Simulation summary

compound, space group, case, functional, remark, result
YSc2In3N6, No. 25, "Sc_In× (site 3 of 3), 24 atoms per supercell, pure elements as reference", LDA, doubtful: it includes the strain energy of another functional's geometry, formation energy -4.15 eV
HfZrSn2S8, No. 119, "v_Sn× (site 1 of 2), calculated in a cell of 24 atoms", DD-r2SCANH, -, calculated widest band gap in the vicinity of the Fermi level 0.990 eV; calculated energy gap between occupied and unoccupied states 0.990 eV
Ti3Se2, I4/mmm, -, HSE06+D3(BJ), -, calculated Eg 0.00 eV
NaMg2AlSe4(100) surface, No. 121, t_film = 15.7 Å, r2SCAN, -, electron affinity 3.70 eV
TaNb2W8(001) surface, No. 12, t_film = 6.9 Å, vdW-DF-cx, -, E_vac − EF 3.34 eV
NiAs-type PdTe, -, "Cl_Te, 1 out of 16", HSE06, -, substitutional energy 0.32 eV
MnNi2S6, No. 12, "atomically thin sheet, 2 layers thick", HSE06, -, ionization potential (IP) 5.99 eV
CoPd9Cu2, No. 123, "Pd_Cu×, 48 atoms per supercell, pure elements as reference", PET-OMat-S (machine-learned potential), not the ground state, formation energy 0.25 eV
In2Ga2AsSb3(11-20) surface, No. 156, t_film = 11.0 Å, PBEsol, -, electron affinity 4.06 eV
Rb2LiAlH6, No. 225, "Ba_Rb, 1 out of 8", PET-OMat-S (machine-learned potential), -, substitutional energy -0.91 eV
Y2ZnAl, P4/mmm, "(110) surface, 5.0 Å film", WC, doubtful: it includes the strain energy of another functional's geometry, E_surf 1.40 J m-2
TiRuNiAl, No. 216, "Mn_Ni, 1 out of 8", PBEsol, -, substitutional energy -0.12 eV
Rh2WO6(001) surface, No. 136, t_film = 9.0 Å, HSE06, -, calculated Eg 0.87 eV
Sn8Si7C, No. 1, "v_Si× (site 3 of 7), 32 atoms per supercell, pure elements as reference", rSCAN, doubtful: it includes the strain energy of another functional's geometry, formation energy 0.22 eV
Sc4Si3GeO14, No. 166, -, r2SCAN0, -, median ħω of optical transitions 12.73 eV
chalcopyrite AgAlS2, I-42d, "Hg substituting for Al, 1 in 8", r2SCAN, -, substitutional energy 3.98 eV